Simulation summary

formula & symmetry & case & functional & remark & result \\
\hline
silicon & - & Zrᵢ, charge 0, spin 1, about C3v symmetry, nucleus: Si with 4 Si at 2.33 to 2.35 Å, 4.54 Å from the atom with the most spin, mean of 6 alike & HSE06 & the ground state is unsure; not fully relaxed & net spin on the atom (in its Voronoi cell) 0.009 electrons; net s spin on the atom (in its PAW sphere) 0.002 electrons; net d spin on the atom (in its PAW sphere) 0.001 electrons \\
beta-Si3N4 & P63/m & B on Si's site next to P on Si's site, charge -1, spin 1/2, about C1 symmetry, nucleus: P with 4 N at 1.67 to 1.79 Å, part of the defect and with the most spin & r2SCAN on HSE06 geometries & this charge is never the stable one & net spin on the atom (in its Voronoi cell) 0.357 electrons \\
α-quartz silicon dioxide & - & Cuᵢ–N_O center, charge -1, spin 1/2, about C1 symmetry, nucleus: Cu with 1 N at 1.90 Å, 1 Si at 2.31 Å and 1 O at 2.36 Å, part of the defect and with the most spin & r2SCAN on HSE06 geometries & this charge is never the stable one & net spin on the atom (in its Voronoi cell) 0.307 electrons \\
monoclinic hafnia & - & V_O–La_Hf center, charge 0, spin 1/2, on the O site with 3 Hf at a mean 2.08 Å, about C1 symmetry, nucleus: La with 7 O at 2.23 to 3.13 Å, part of the defect, 3.74 Å from the atom with the most spin & HSE06 & - & net spin on the atom (in its Voronoi cell) 0.202 electrons; net s spin on the atom (in its PAW sphere) 0.008 electrons; net p spin on the atom (in its PAW sphere) 0.019 electrons; net d spin on the atom (in its PAW sphere) 0.049 electrons; net f spin on the atom (in its PAW sphere) 0.010 electrons \\
4H-silicon carbide & - & V_Si–C_Si center, 4H polytype, charge -2, spin 1, on the hexagonal site of Si and the quasi-cubic site of Si, about C1 symmetry, nucleus: C with 4 Si at 1.87 to 1.90 Å, 2.92 Å from the atom with the most spin, mean of 2 alike & r2SCAN on HSE06 geometries & - & net spin on the atom (in its Voronoi cell) 0.033 electrons \\
zinc-blende SiGe & F-43m & B on Ge's site next to a vacancy of Si, an ordered alloy, charge -1, spin 1, about C3v symmetry, nucleus: Si with 4 Ge at 2.40 to 2.42 Å, 2.42 Å from the atom with the most spin, mean of 6 alike & HSE06 & the ground state is unsure & net spin on the atom (in its Voronoi cell) 0.060 electrons; net s spin on the atom (in its PAW sphere) 0.004 electrons; net p spin on the atom (in its PAW sphere) 0.017 electrons; net d spin on the atom (in its PAW sphere) 0.003 electrons \\
gallium(III) arsenide & - & Hᵢ–V_As center, charge +1, spin 1/2, about Cs symmetry, nucleus: Ga with 3 As at 2.46 to 2.48 Å and 1 H at 2.79 Å, with the most spin & HSE06 & this charge is never the stable one & net spin on the atom (in its Voronoi cell) 0.365 electrons; net s spin on the atom (in its PAW sphere) 0.104 electrons; net p spin on the atom (in its PAW sphere) 0.176 electrons \\
wurtzite GaN & P63mc & P on N's site next to a vacancy of N, charge 0, spin 1/2, about Cs symmetry, nucleus: P with 4 Ga at 2.21 to 2.26 Å, part of the defect, 3.57 Å from the atom with the most spin & HSE06 & - & net spin on the atom (in its Voronoi cell) -0.005 electrons; net s spin on the atom (in its PAW sphere) -0.001 electrons; net p spin on the atom (in its PAW sphere) -0.003 electrons \\
ordered Hf₀.₅Zr₀.₅O₂ & Pc & N_O, polar orthorhombic phase, Hf and Zr in alternate (001) planes, charge 0, spin 1/2, on the O site with 2 Hf and 1 Zr at a mean 2.11 Å, about C1 symmetry, nucleus: Hf with 1 N at 2.10 Å and 6 O at 2.11 to 2.24 Å, 2.1 Å from the atom with the most spin & DD-PBE0 on HSE06 geometries & this charge is never the stable one & net spin on the atom (in its Voronoi cell) -0.003 electrons \\
HfSiO4 & I41/amd & P on Si's site, charge 0, spin 1/2, about C2 symmetry, nucleus: Si with 4 O at 1.62 to 1.63 Å, 5.5 Å from the atom with the most spin, mean of 2 alike & DD-PBE0 on HSE06 geometries & this charge is never the stable one & net spin on the atom (in its Voronoi cell) 0.001 electrons \\
diamond (carbon) & - & Al_C, charge +1, spin 1, about C3v symmetry, nucleus: C with 4 C at 1.53 to 1.54 Å, 3.73 Å from the atom with the most spin, mean of 6 alike & r2SCAN on HSE06 geometries & probably depends on the cell's size & net spin on the atom (in its Voronoi cell) 0.011 electrons \\